Computed values

crystal; system; theory; remark; Ti 2p ΔBE due to the defect (initial state, single atom, r = 3.2 Å from the defect centre) [eV]; Ti 2p ΔBE due to the defect (initial state, single atom, r = 3.3 Å from the defect centre) [eV]; Zr 3d ΔBE due to the defect (initial state, single atom, r = 3.6 Å from the defect centre) [eV]; N 1s ΔBE due to the defect (initial state, single atom, r = 3.6 Å from the defect centre) [eV]
orthorhombic Hf0.5Zr0.5O2 slab between the (111) surfaces of two TiN electrodes, with a further 5.6 O atoms per square nanometre; "H on O's site (1.9 Å into the orthorhombic Hf0.5Zr0.5O2 from the electrode's outer plane that the polarization points towards; nearest its centre are H at 0.0 Å, Hf at 2.0 Å and Ti at 2.0 Å) in a stack"; PBEsol on r2SCAN geometries; "atoms' shifts narrowly missed their lab check; one small model of the interface; the oxide has a head-to-head domain wall"; 0.05; -0.29; -0.07; -0.09